DFT results

r2SCAN+rVV10 run on La4Pb2I3 [#164] finished: cell volume per atom = 38.3 A^3/atom
r²SCAN run on BeHg2Te3 [#9], temperature: 300 finished: largest eigenvalue of κ_lat (r2SCAN, phonon BTE, T = 300 K) = 0.77 W/m-K, isotopically pure average lattice thermal conductivity at 300 K (r2SCAN, BTE) = 0.72 W/m-K, proportion of heat-carrying phonon scattering due to four-phonon interactions in an r2SCAN BTE calculation at 300 K = 27.6 %, MFP below which phonons contribute 50% of κ_lat at 300 K (r²SCAN, BTE) = 58.9 nm, lattice thermal conductivity κ_a at 300 K from r2SCAN BTE calculations = 0.74 W/m-K, r2SCAN lattice thermal conductivity κ_L in the b direction at 300 K from the phonon Boltzmann equation = 0.64 W/m-K